According to DFT-HSE06, tetragonal Cs2FeBrF6 in I4/mmm (uniaxial [110] strain of -2.4%) has a magnetic moment per atom of 0.50 μB per atom.
At the r2SCAN+rVV10 level, cubic Ni3Si in Fm-3m shows a DOS within ~0.2 eV of EF of 0.636 states/eV per atom and an average Fermi velocity of 4.744 10⁵ m/s.